According to r²SCAN+rVV10, rhodium (100) surface, bare before adsorption, with 20.9 × 10¹⁴ F atoms/cm² adsorbed (1.15 nm^2 surface supercell) (remark: a rebuilt layer, which a real surface needn't reach; from a provisional projection; its electronic state is in doubt; r2SCAN+rVV10's magnetism here may be an artefact) has a mean ICOHP of the intact Rh–Rh back bonds before modification, for surface Rh bonded to 2 F of the added atoms of -1.32 eV and a bond-averaged ICOHP for intact back bonds from surface Rh with 2 added F to neighboring Rh, after modification of -1.19 eV.